Simulation summary

## Co2GeSi in R3, No. 146, neutral missing germanium atom (site 2 of 2), 32-atom supercell, elemental reference states
PBEsol results
remark: doubtful
formation energy: 2.0 eV